| Crystal | Space group | Case | Theory | Remark | Result |
|---|---|---|---|---|---|
| α-cristobalite SiO2(101) with 4.9 single silanols per nm² | - | band of the O-H stretch of hydrogen-bonded OH2 bonded to Y (one mode per cell) at the reacting site before the step Y-O-H* + HfCl4 → Y-O-HfCl3* + HCl (earlier: YCp3 binds at O-H and loses Cp as CpH, then H2O replaces the grafted group's Cp with OH, releasing CpH (twice)), 1.6 nm² cell | GGA-PBEsol | such values missed their lab check in r2SCAN+rVV10; one OH had gained or lost an atom beforehand, which the equation doesn't show | harmonic wavenumber 2820 cm-1 |
| Hf1 O4 Zr1 | Pc, monoclinic | lanthanum–hydrogen defect pair (La_Zr–H_i), polar orthorhombic phase, Hf and Zr in alternate (001) planes, charge 0, C1 symmetry, local vibrational mode: the 2nd highest of 2, a bend or wag of H across its bond to O | HSE06 at r2SCAN's lattice | - | harmonic wavenumber 957 cm-1 |
| Ir(111), with a quarter layer of O in fcc hollows (2×2) | - | band of the skeletal bend at CH bonded to two C and Ir (the 3rd highest in wavenumber of 4 such; one mode per cell) at the reacting site after the step RuCp2 → Ru(C5H5)* + C5H5*, 1.0 nm² cell | r2SCAN+rVV10 | such values missed their lab check in r2SCAN+rVV10; the product may have lower forms | harmonic wavenumber 608 cm-1; harmonic wavenumber with D in place of H 540 cm-1 |
| hydroxylated bixbyite Y2O3(111) surface with 3.1 bridging OH/nm² | - | band of the O-H stretch of OH bonded to three Y (2 modes per cell) at the reacting site before the step O-H* + MoO2Cl2 → O-MoO2Cl* + HCl, cell area 1.9 nm² | r2SCAN+rVV10 | such values missed their lab check in r2SCAN+rVV10 | harmonic wavenumber (intensity-weighted mean) 3810 cm-1; anharmonic wavenumber (Morse estimate) 3623 cm-1; harmonic wavenumber with D in place of H 2773 cm-1 |
| 4H-SiC | P6_3mc, hexagonal | scandium–silicon defect pair (ScSi–SiC), 4H polytype, charge +3, Cs symmetry, local vibrational mode: the highest of 3, mostly of atoms other than the defect's Si, in a phonon gap | r²SCAN | its lab check passed, but had no case like this | harmonic wavenumber 699 cm-1; harmonic wavenumber (³⁰Si in place of ²⁸Si at the defect's Si) 699 cm-1 |
| 2H-WSe2 | - | phosphorus–rhenium defect pair (PSe–ReW), 2H polytype, at the measured lattice, charge 0, Cs symmetry, local vibrational mode: the 3rd highest of 3 | HSE | - | harmonic wavenumber 339 cm-1 |
| zinc-blende SiGe | F-43m | P on Ge's site next to interstitial F, an ordered alloy, charge 0, C3v symmetry, local vibrational mode: the 3rd highest of 5, mostly of atoms other than the defect's F and P, 2-fold degenerate | PBEsol at r2SCAN's lattice | - | harmonic wavenumber (64-site cell, one k-point) 413 cm-1 |
| amorphous InGaZnO4 with 6.9 OH per nm² | - | band of the O-H stretch of hydrogen-bonded OH bonded to Ga and In (one mode per cell) at the reacting site after the step O-SiH3* + H2O → O-SiH2(OH)* + H2 (earlier: SiH3(NiPr2) binds at O-H and loses NiPr2 as HNiPr2), 1.2 nm² cell | GGA-PBEsol | such values missed their lab check in r2SCAN+rVV10; one small patch, and a learned potential made the glass; the product may have lower forms | harmonic wavenumber 2926 cm-1 |
| hydroxyl-covered (0001) facet of hexagonal-phase La2O3 (10.0 OH/nm²) | - | band of the antisymmetric La-O stretch of OH bonded to three La (mixed with the bend of OH bonded to three La; one mode per cell) at the reacting site before the step O-H* + SiMe3(NMe2) → O-SiMe3* + HNMe2, cell area 1.2 nm² | r2SCAN+rVV10 | such values missed their lab check in r2SCAN+rVV10; one of several forms of this termination; less sure, as it couples to atoms that were held | harmonic wavenumber 395 cm-1 |
| Ge | - | aluminum–fluorine defect pair (Al_Ge–F_i), at the measured lattice, charge -2, C3v symmetry, local vibrational mode: the 2nd highest of 2, 2-fold degenerate | r²SCAN | - | harmonic wavenumber 393 cm-1; harmonic wavenumber (64-site cell, one k-point) 395 cm-1 |
| Rh(111) (clean) | - | band of the C-C stretch of CH bonded to two C and Rh (mixed with the bend of CH bonded to two C and Rh; the highest in wavenumber of 3 such; 2 modes per cell) at the reacting site after the step RuCp2 → Ru(C5H5)* + C5H5*, cell area 1.0 nm² | GGA-PBEsol | such values missed their lab check in r2SCAN+rVV10; the product may have lower forms | harmonic wavenumber (intensity-weighted mean) 1273 cm-1 |
| Ru(0001), with a quarter layer of O in hcp hollows (2×2) | - | band of the W-O stretch of O bonded to Ru and W (one mode per cell) at the reacting site after the step WF6 → WF5* + F*, 1.0 nm² cell | GGA-PBEsol | such values missed their lab check in r2SCAN+rVV10; the product may have lower forms | harmonic wavenumber 857 cm-1 |
| Si | - | aluminum–nitrogen defect pair (AlSi–NSi), charge -1, Cs symmetry, local vibrational mode: the highest of 2 | r²SCAN | - | harmonic wavenumber 746 cm-1; harmonic wavenumber (64-site cell, one k-point) 723 cm-1; harmonic wavenumber (¹⁵N in place of ¹⁴N at the defect's N) 727 cm-1 |
| HfO2 | Pca21 | vacancy of O next to interstitial H, charge -1, at a 4-fold site of O, C1 symmetry, local vibrational mode: the highest of 3 | HSE06 at r2SCAN's lattice | - | harmonic wavenumber 1653 cm-1 |
| monoclinic ZrO2 | P2_1/c, monoclinic | niobium–silicon defect pair (NbZr–SiZr), charge 0, C1 symmetry, local vibrational mode: the 2nd highest of 2, mainly a stretch of O-Si | RPBE at r2SCAN's lattice | its lab check passed, but had no case like this | harmonic wavenumber 842 cm-1 |
| β-Si3N4(0001) with surface densities of 6.0 nm⁻² for NH2 and 6.0 nm⁻² for NH | - | band of the rock of NH2 bonded to Hf and Si (mixed with the Si-N stretch of NH2 bonded to Hf and Si; one mode per cell) at the reacting site before the step N-HfCl(NH2)2* + NH3 → N-Hf(NH2)3* + HCl (earlier: HfCl4 binds at N-H and loses Cl as HCl, then NH3 replaces the grafted group's Cl with NH2, releasing HCl (twice)), cell area 1.5 nm² | rev-vdW-DF2 | such values missed their lab check in r2SCAN+rVV10; less sure, as it couples to atoms that were held | harmonic wavenumber 822 cm-1 |
| Mo(110) (clean) | - | band of the torsion of CH3 bonded to C (one mode per cell) at the reacting site after the step Ru(dmbd)(CO)3 → Ru(dmbd)(CO)2* + CO* (dmbd = 2,3-dimethylbutadiene), cell area 1.1 nm² | rev-vdW-DF2 | such values missed their lab check in r2SCAN+rVV10; the product may have lower forms | harmonic wavenumber 316 cm-1 |
| Al(111) (clean) | - | band of the antisymmetric Ru-Al stretch of Al bonded to eight Al and Ru (mixed with the motion of the slab's own bonds; one mode per cell) at the reacting site after the step RuCp2 → Ru(C5H5)* + C5H5*, cell area 1.1 nm² | rev-vdW-DF2 | such values missed their lab check in r2SCAN+rVV10; the product may have lower forms; less sure, as it couples to atoms that were held | harmonic wavenumber 385 cm-1 |
| As1 Ga1 | - | beryllium–vacancy defect pair (BeGa–VGa), charge -1, Cs symmetry, local vibrational mode: the 3rd highest of 3 | RPBE at r2SCAN's lattice | the ground state's spin is unsure | harmonic wavenumber (64-site cell, one k-point) 470 cm-1 |
| Mg1 O1 | - | nitrogen–sodium defect pair (NO–NaMg), charge +4, Cs symmetry, local vibrational mode: the 3rd highest of 3 | RPBE at r2SCAN's lattice | its lab check passed, but had no case like this | harmonic wavenumber 750 cm-1 |
| H2S/zb-ZnS(110) (one molecule per top-layer Zn, 1/3 dissociated into SH and H) | - | gain peak (mostly the less bonded S-H stretch of hydrogen-bonded SH2 bonded to Zn; the lower in wavenumber of 2 such) in the infrared difference spectrum (after less before, reacting groups only, field normal to the surface, 20 cm-1 line width) of the step S-H* + SiMe3(NMe2) → S-SiMe3* + HNMe2, cell area 1.2 nm² | r2SCAN+rVV10 | the product may have lower forms | harmonic wavenumber 2376 cm-1 |
| corundum (Al2O3) | - | carbon–lanthanum defect pair (CAl–LaAl), charge +2, C1 symmetry, local vibrational mode: the 3rd highest of 3, mostly of atoms other than the defect's C | PBEsol at r2SCAN's lattice | its lab check passed, but had no case like this | harmonic wavenumber 1046 cm-1 |
| In1 P1 | - | oxygen–phosphorus defect pair (OP–PIn), charge +1, C3v symmetry, local vibrational mode: the 3rd highest of 7 found about its light atoms | RPBE at r2SCAN's lattice | further local modes may be missing | harmonic wavenumber (64-site cell, one k-point) 373 cm-1 |